| Formula | Symmetry | Theory | Remark | Heat of formation [eV per atom] |
|---|---|---|---|---|
| ScSb₃Se₂Te₄ | R3m | LDA | doubtful: it includes the strain energy of another functional's geometry | -0.44 |
| Al₅InN₆ | P3̄m1 | PET-OMAD-S (machine-learned potential) | - | -1.06 |